| crystal | theory | radiative lifetime [ns] |
|---|---|---|
| hexagonal boron nitride containing substitutional carbon at B(-1,0), B(1,1), N(0,0) and N(1,0), oxygen at N(0,-1) and beryllium at B(0,-1) under a strain of (−1%, −1%) | r2SCAN ΔSCF energy and orbital transition dipole, with a fixed refractive index | 5.86 |